First-principles data

Compound & Space group & Method & Remark & Result \\
\hline
rocksalt titanium carbide & Fm3̄m & DFT-PBEsol & without LO-TO splitting & highest phonon wavenumber at q = 0 (without LO–TO splitting) 541 1/cm \\
ZrHfBa₂O₆ & P4/mmm & DFT-r2SCAN & - & volume 14.7 Å^3/atom \\